HSE06 run on ordered Ga0.2Al0.8As(100) slab in I-4m2, 4.0 Å film finished: mean distance to the nearest neighbour = 2.389 Å, distance between the film's outermost nuclei = 2.588 Å, shortest distance between two atoms = 2.386 Å
HSE06 run on RuY7I12 in R-3, Sc substitutional on Y (6-fold site), 1 in 14 finished: net spin moment of the cell = 2 μB, largest spin moment on one atom = 0.749 μB
LDA run on RhAsTe(001) slab in P2_13, 6.2 Å film finished: computed smallest direct gap = 0.334 eV
r2SCAN run on Ga2Al3PAs4 in Imm2, neutral Al-on-As antisite (site 2 of 4), 30-atom cell (remark: doubtful: the moment doesn't fit the electron count, so bands are partly filled on this k-mesh) finished: computed widest gap near the Fermi level = 0.571 eV, computed gap between filled and empty levels = 0.000 eV
r2SCAN run on Fe7Co5Pd2 in P4/mmm, Ir substituting for Co (13-fold site), 10% Ir finished: density of states within about 0.4 eV of the Fermi level = 0.537 states/eV per atom, spin polarisation near the Fermi level = -56.06 %, net spin moment of the cell = 60.33 μB, largest spin moment on one atom = 3.217 μB
PET-OMAD-S (machine-learned potential) run on Ba2La4As3N2 in I4/mmm, neutral N vacancy, 33-atom cell, from the pure elements finished: formation energy = 2.45 eV
LDA run on V2NiS4(010) slab in C2/m, 7.9 Å film finished: work function = 5.23 eV
HSE06 run on In2GaAsSb2 in I-4m2, (100) surface, 4.4 Å film finished: electron affinity = 3.68 eV
PBEsol run on ZnMgGeSiAs4 in I-4 finished: hole mass (harmonic mean over directions) = 0.156 m_e, shear modulus (Hill average) = 31.98 GPa, Young's modulus (Hill average) = 82.45 GPa, elastic constant C11 = 95.60 GPa, elastic constant C12 = 49.13 GPa, elastic constant C13 = 51.73 GPa
r2SCANh run on nevskite (bismuth monoselenide) finished: computed widest gap near the Fermi level = 0.302 eV, computed gap between filled and empty levels = 0.302 eV
r2SCAN run on tetragonal barium molybdate, Ni substitutional on Mo, 1 in 4 finished: net spin moment of the cell = 4 μB, largest spin moment on one atom = 1.516 μB
HSE06 run on PdNi4 in I4/m, (110) surface, 4.0 Å film finished: computed band gap = 0.00 eV
PBEsol run on InIrHf(10-10) slab in P-62m, 8.8 Å film finished: surface energy = 1.96 J/m2
r2SCAN+SOC run on HfMo2N3 in P6322, (10-10) surface, 13.0 Å film finished: density of states within about 0.2 eV of the Fermi level = 0.348 states/eV per atom
HSE12s run on InSb2O4Br in P4/mmm, I substitutional on Br, 1 in 4 finished: computed widest gap near the Fermi level = 1.853 eV, computed gap between filled and empty levels = 1.853 eV
SevenNet-0 (machine-learned potential) run on Fe3Ga2 in R-3m, Ge substituting for Ga, 1 in 14 finished: substitution energy = 0.00 eV